Calculated properties

PET-MAD scaled to r2SCAN, in a cluster expansion on structures that the potential relaxed and DFT didn't run on PtCu [P6_3/mmc] finished: disordering temperature by a learned potential's cluster expansion, scaled to DFT = 1124 K, temperature of full disorder by a learned potential's cluster expansion, scaled to DFT = 1635 K, share of antisites at 1000 K by a learned potential's cluster expansion, scaled to DFT = 8.8 %, ordering energy by a learned potential's cluster expansion, scaled to DFT = 67 meV per atom
PET-MAD scaled to r2SCAN, in a cluster expansion on structures that the potential relaxed and DFT didn't run on SrPd3Zn2 [P6/mmm], pair: Pd Zn finished: disordering temperature by a learned potential's cluster expansion, scaled to DFT = 3170 K, share of antisites at 1000 K by a learned potential's cluster expansion, scaled to DFT = 0.1 %, ordering energy by a learned potential's cluster expansion, scaled to DFT = 152 meV per atom
PET-MAD scaled to r2SCAN+rVV10, in a cluster expansion on structures that the potential relaxed and DFT didn't run on LiLaBiSb [P4/nmm], pair: Bi Sb finished: disordering temperature by a learned potential's cluster expansion, scaled to DFT = 867 K, share of antisites at 1000 K by a learned potential's cluster expansion, scaled to DFT = 23 %, ordering energy by a learned potential's cluster expansion, scaled to DFT = 26 meV per atom